Simulation summary

PET-OMat-S (machine-learned potential) run on ordered Sr0.25Ca0.75S (space group #123) finished: stiffness matrix element C44 = 31.11 GPa, Poisson's ratio (Voigt–Reuss–Hill average) = 0.225, speed of sound (longitudinal, polycrystalline) = 6.051 km s⁻¹, polycrystalline transverse sound velocity = 3.605 km s⁻¹, Debye characteristic temperature from elastic data = 408.6 K
PET-OMat-S (machine-learned potential) run on Zr2WN3 (space group #164) finished: stiffness matrix element C44 = 179.6 GPa, Poisson's ratio (Voigt–Reuss–Hill average) = 0.340, speed of sound (longitudinal, polycrystalline) = 6.396 km s⁻¹, polycrystalline transverse sound velocity = 3.149 km s⁻¹, Debye characteristic temperature from elastic data = 467.4 K